| Compound | System | Method | Remark | Result |
|---|---|---|---|---|
| SiO$_2$ (silica) | recoiling Si atom, alpha-quartz lattice, 180-atom simulation box at 0 K, [-0.06 -0.94 1 0.29] recoil from a site 4-fold coordinated by O, 48° off head-on with a bonded neighbor, O atom 1.1 Å along and 1.2 Å off the launch line | r2SCAN molecular dynamics | - | maximum displacement of the primary knock-on atom after a recoil of 11.9 eV 0.94 angstrom; maximum displacement of the primary knock-on atom after a recoil of 17.2 eV 1.39 angstrom; maximum displacement of the primary knock-on atom after a recoil of 20.6 eV 1.87 angstrom; maximum displacement of the primary knock-on atom after a recoil of 24.8 eV 3.35 angstrom; maximum displacement of the primary knock-on atom after a recoil of 29.7 eV 3.62 angstrom; maximum displacement of the primary knock-on atom after a recoil of 32.6 eV 4.10 angstrom |
| ALD surface step H$_2$* + F* → HF* + H* on Ru(0001) with 11.8 nm⁻² of preadsorbed F | lateral cell area: 1.02 nm² | rev-vdW-DF2 | this method missed its lab check on clean surfaces' barriers; an adsorbed state may be short-lived | activation energy of the reverse reaction from the separately adsorbed products 1.84 eV |
| aminated monoclinic HfO2(001), with 3.8 bridging NH2 and 3.8 bridging OH per nm² | C atom (bonded to 3 H and C; one of 2 alike) of intact adsorbed iPrOH, coverage 0.95 per nm² | PBEsol ΔSCF on r2SCAN+rVV10 geometries | not checked against measurements; the surface is metastable, as it has a lower form | C 1s CLS referenced to C bonded to 3 H and C in the free iPrOH molecule, mean of 2 such atoms -0.50 eV |
| amorphous mixed oxide of indium, gallium and zinc in the atomic proportions 2:3:1 | O atom (bonded to 2 In and 1 Ga; 2.85 Å from the defect) at interstitial H (charge -1; as H on metal; nearest metals Ga at 1.7 Å, Zn at 1.7 Å, Ga at 2.5 Å, In at 3.5 Å and In at 3.6 Å) | r2SCAN meta-GGA | not checked against measurements; a learned potential made the glass; usually not the lowest form at this charge; includes a lasting rearrangement of the glass; without the cell's charged background, about 0.2 eV higher per unit of positive charge; with the core hole its sign may differ | initial-state contribution to the O 1s binding energy shift from the average over O atoms in the defect-free film -0.07 eV; initial-state chemical shift of the O 1s XPS binding energy from the same atom's defect-free value -0.04 eV |